1. V₂O₅ in C2/m, monoclinic: r2SCAN+rVV10, averaged at 300 K mean hole effective mass mh* 3.71 m0